orthorhombic BaNi<sub>2</sub>AsP (space group Cmmm), m/n superlattice, m = 1, n = 1
functional: DFT (PBE)
average nearest-neighbor distance around As (CN = 4): 2.397 angstrom

orthorhombic In<sub>4</sub>N<sub>2</sub>SbAs (space group Pmm2), m/n superlattice, m = 1, n = 1
functional: DFT (PBEsol)
average nearest-neighbor distance around As (CN = 4): 2.592 angstrom